First-principles data

a-InGaZnO4 at a low density of 5.53 g/cm³, O atom (bonded to 3 In; to 4 In without the defect; 2.37 Å from the defect) at an O vacancy holding two H (charge +2; as one H on metal and a hydroxyl; the missing O was bonded to 3 In and 1 Ga; nearest metals Ga at 1.9 Å, In at 2.3 Å, In at 2.4 Å, In at 2.6 Å and In at 3.5 Å) by HSE06 on r²SCAN geometries (remark: such values missed their lab check; a learned potential made the glass; includes a lasting rearrangement of the glass; the sign means little, as η is near 1) => ¹⁷O quadrupole coupling constant (C_Q) 4.92 MHz